compound	space group	case	theory	remark	result
Sn2NiAg5	Pmm2	applied [001]–[010] shear of +2.25%	PBEsol	-	avg. NN distance rNN 2.795 Å; d_min(Ag–first shell) 2.793 Å; largest Ag–ligand distance in the first coordination shell 3.075 Å
Sc2MgGeO6	P2_1/c	at 10 GPa	r²SCAN	-	largest O–ligand distance in the first coordination shell 2.303 Å; ΔV/V0 -4.765 %
Ge3SSe5	P3m1	-	PBEsol	doubtful: it includes the strain energy of another functional's geometry	enthalpy of formation -0.18 eV per atom
PbZn3SeSTe2	Cm	-	PBE	-	mean bond length between the Pb site and its 4 nearest neighbours 2.964 Å
NbTaN2	Pm	-	PBEsol	-	average DOS within approximately ±0.4 eV of the Fermi level 0.134 states/eV per atom
Zr3Se5Te	P3m1	-	r²SCAN+D3(BJ)	-	calculated band gap Eg 0.00 eV
Al2EuSi2	P-3m1	-	LDA	-	maximum local spin moment 6.662 μ_B
Mn2SrO4	C2/c	-	PBE	-	B0 106 GPa
SnAuCuAg	F-43m	-	PBEsol	-	ρ 11.84 g/cm³; avg. NN distance rNN 2.810 Å; a-axis lattice constant 6.489 Å; mean bond length between the Au site and its 8 nearest neighbours 2.810 Å
TiSi3C3Sn	P3m1	-	PBEsol	doubtful: it includes the strain energy of another functional's geometry	enthalpy of formation 0.05 eV per atom
Sn3Ge3N8	R-3m	-	PBE	-	a-axis lattice constant 6.189 Å; lattice parameter c 15.12 Å; ρ 6.817 g/cm³; avg. NN distance rNN 2.000 Å
TaSF2	P4/mmm	-	PET-MAD-S 1.6 (machine-learned potential)	-	lowest Γ-point phonon frequency excluding acoustic modes (imaginary reported as negative) 150.9 cm-1